{"formula": "W12Po2Se11S11", "sg": "P3", "xc": "r2SCAN with spin-orbit coupling", "Eg (r2SCAN+SOC) [eV]": 0.35}
{"formula": "Cu16CdZn7Si7PoTe32", "sg": "P-42m", "xc": "r2SCAN with spin-orbit coupling", "Eg (r2SCAN+SOC) [eV]": 0.30}